HSE06 + a hydrogenic model with r2SCAN's band mass predicts that a Sr(Sb) center in rhombohedral Sb₂Te₃ (remark: an unsure finite-size correction; spin-orbit coupling matters here, and is left out; this method missed its lab check) has an ε(0/-) − E_v of 0.00 eV and an E_c − ε(0/-) of 0.47 eV. DD-RSH-CAM predicts that a Re(Ti) center in rutile (TiO₂) (remark: spin-orbit coupling matters here, and is left out; a charge may not be stable; less sure for a partly filled d or f shell) has an ε(+/0) − E_v of 2.49 eV and an E_c − ε(+/0) of 1.63 eV. hybrid DFT (HSE06) predicts that single Pd adatom on a freestanding 1T-ZrSe₂ monolayer (remark: the defect holds the carrier little better than the perfect sheet does; the carrier is lower when delocalised; such values missed their lab check) has an ε(2+/0) − E_v of -0.33 eV, an E_c − ε(2+/0) of 1.54 eV and a defect level ε(+2/0) with respect to the vacuum level of -6.51 eV. hybrid DFT (HSE06) predicts that a Pt(C) center in cubic diamond (C) (net magnetization 0 μB (q = +2), 1 μB (q = +1)) has an ε(2+/+) − E_v of 1.17 eV and an E_c − ε(2+/+) of 4.12 eV. hybrid DFT (HSE06) gives a Ptᵢ center in alpha-Bi₂Se₃ (remark: a lower state may be missing; spin-orbit coupling matters here, and is left out; less sure for a partly filled d or f shell; a charge may not be stable; this method missed its lab check) an ε(4+/2+) − E_v of 0.19 eV and an E_c − ε(4+/2+) of 0.65 eV. DD-r2SCAN gives the Mg(Ga)–Vac(Ga) pair in wurtzite GaN (net magnetization 3 μB (q = -1), 2 μB (q = -2)) (remark: the spin is unsure; the pair isn't bound at some charges) an ε(-/2-) − E_v of 1.96 eV and an E_c − ε(-/2-) of 1.73 eV. DFT (r2SCAN) gives a Li(Ga) center in zincblende GaP (F4̄3m) (net magnetization 1 μB (q = -1), 0 μB (q = -2)) (remark: depends on the cell's size; this method missed its lab check) an ε(-/2-) − E_v of 0.33 eV and an E_c − ε(-/2-) of 1.52 eV. DD-r2SCAN gives the Mg(Hf)–Vac(O) pair in ordered Hf₀.₅Zr₀.₅O₂ (Pc) (at an O site coordinated by 2 Hf and 1 Zr (mean distance 2.11 Å), magnetic moment 0 μB in charge state +2 and 1 μB in charge state +1) (remark: one charge is never the lowest (negative U)) an ε(2+/+) − E_v of 1.40 eV and an E_c − ε(2+/+) of 4.94 eV.